the gas-phase reaction Mo(CO)5(CNMe) → Mo(CO)4(CNMe) + CO, CNMe: methyl isocyanide; ωB97M-V//PBE0-D3(BJ) (remark: this method missed its lab check); reaction Gibbs energy, Δ<sub>r</sub>G, at T = 500 K and p = 1 bar: 71 kJ/mol; reaction Gibbs energy, Δ<sub>r</sub>G, at T = 700 K and p = 1 bar: 38 kJ/mol